Computed values

With DFT-r2SCAN, we obtain for Ba2Nb2O5 in I4/mmm, no. 139 a density of 6.54 g/cm³, an energy above competing phases of 60 meV/atom, a cohesive energy of 6.31 eV/atom and a states at Fermi level of 0.29 per eV per atom. With r²SCAN+rVV10, we obtain for NiCoSnS4 in Pnma, no. 62 a density of 5.33 g/cm³, an energy above competing phases of 129 meV/atom, a cohesive energy of 4.09 eV/atom and a states at Fermi level of 0.28 per eV per atom. Calculations on GeN in P6_3/mmc, no. 194 with DFT-r2SCAN yield a density of 5.31 g/cm³ and a cohesive energy of 4.26 eV/atom. Calculations on Ti2RuO6 in P2_1/c, no. 14 with LAK yield a density of 5.02 g/cm³. Calculations on BeAl2Sn2N4 in Pmc21 with r²SCAN+rVV10 yield a density of 5.25 g/cm³, an energy above competing phases of 61 meV/atom, a cohesive energy of 5.09 eV/atom and a states at Fermi level of 0.08 per eV per atom. With DFT-r2SCAN, we obtain for HfF in Pm-3m a density of 10.49 g/cm³, a cohesive energy of 5.45 eV/atom and a states at Fermi level of 0.788 per eV per atom. With r²SCAN+rVV10, we obtain for HgGa2S2 in P-3m1, no. 164 a density of 5.85 g/cm³, an energy above competing phases of 74 meV/atom and a cohesive energy of 3.14 eV/atom. Calculations on HfTiMnC in P4/mmm, no. 123 with DFT-r2SCAN yield a density of 8.56 g/cm³, a cohesive energy of 5.99 eV/atom and a states at Fermi level of 0.55 per eV per atom. Calculations on AgHf2O3(BO3) in C2/c, no. 15 with DFT-r2SCAN yield a density of 8.39 g/cm³, an energy above competing phases of 48 meV/atom and a cohesive energy of 6.79 eV/atom. With DFT-r2SCAN, we obtain for Sr2Mg3O5 in Pmmm a density of 4.28 g/cm³, an energy above competing phases of 74 meV/atom and a cohesive energy of 5.19 eV/atom. Calculations on Si2Sb3 in P-1, no. 2 with r²SCAN+rVV10 yield a density of 5.13 g/cm³, an energy above competing phases of 61 meV/atom, a cohesive energy of 3.54 eV/atom and a states at Fermi level of 0.08 per eV per atom. Calculations on Zn2InO4 in P-1, no. 2 with DFT-r2SCAN yield a density of 5.62 g/cm³, an energy above competing phases of 54 meV/atom and a cohesive energy of 3.93 eV/atom. With r²SCAN+U+rVV10, we obtain for VMoF8 in P-1, no. 2 a density of 3.53 g/cm³ and an energy above competing phases of 8 meV/atom. With DFT-r2SCAN, we obtain for In3O4 in P2_1/c, no. 14 a density of 6.56 g/cm³, an energy above competing phases of 79 meV/atom and a cohesive energy of 4.34 eV/atom. With r²SCAN+rVV10, we obtain for Cu3InAlBi3 in P-1 a density of 8.54 g/cm³, an energy above competing phases of 47 meV/atom, a cohesive energy of 3.36 eV/atom and a states at Fermi level of 0.26 per eV per atom. With r²SCAN+rVV10, we obtain for In2GeSe4 in C2/m a density of 5.89 g/cm³, an energy above competing phases of 64 meV/atom and a cohesive energy of 3.38 eV/atom.